* OH-terminated a-MoO$_3$ (4.1 OH/nm²) as a model for molybdenum native oxide, HfCl4 adsorbed on a full inhibitor layer of ethanol (bound by EtOH + OH* → C2H5O* + H2O; 3.4 per nm²), 1.46 nm² supercell: optB88-vdW//r2SCAN+rVV10 (remark: not checked against measurements; one patch of a glass that a learned potential made) adsorption energy of the intact molecule, negative when bound -1.69 eV
* amorphous Al$_2$O$_3$ with 7.2×10¹⁴ OH/cm², reaction Si2H6 → SiH2(SiH3)* + H* (with one of the surface's OH pulled off it and onto the Si, so that the unit has no bond to the surface), surface cell area 1.11 nm², p = 10 Pa: transition-state theory on optB88-vdW//r2SCAN+rVV10 (remark: r2SCAN+rVV10 missed its lab check on sticking probabilities; a lower path may exist; a product has no bond to the surface, and might desorb; includes a surface proton's move; one patch of a glass that a learned potential made; the product can fall back, so it assumes a further step that takes 1 s; the saddle may be that of another motion; the slab has a lower form; with estimated vibrations) base-10 logarithm of the per-site net rate in s⁻¹ at 150 °C, assuming no competing reactions -9.6, base-10 logarithm of the per-site net rate in s⁻¹ at 250 °C, assuming no competing reactions -9.8, base-10 logarithm of the per-site net rate in s⁻¹ at 350 °C, assuming no competing reactions -10.4, base-10 logarithm of the per-site net rate in s⁻¹ at 450 °C, assuming no competing reactions -10.8
* clean NiAl (110) facet, reaction MoO2Cl2 → MoO2Cl2* (between the inhibitors) at a full inhibitor layer of butanethiol (bound by BuSH → C4H9S* + ½ H2; 6.5 per nm²), less one molecule per cell,, 0.92 nm² supercell: optB88-vdW//r2SCAN+rVV10 (remark: not checked against measurements; the reference layer relaxed to a lower form; the top may be a constrained point on the way into the layer) transition-state energy relative to the separated reactants -0.13 eV
* clean Cu(111), bis(cyclopentadienyl)dimethylhafnium adsorbed on a full inhibitor layer of 3-hexyne (bound by hexyne → C6H9* + ½ H2; 2.7 per nm²), less one molecule per cell,, surface cell area 1.48 nm², p = 10 Pa: transition-state theory on optB88-vdW//r2SCAN+rVV10 (remark: not checked against measurements; with estimated vibrations) lg θ$_{eq}$ for molecular adsorption at 250 °C, with no reactions considered -3.6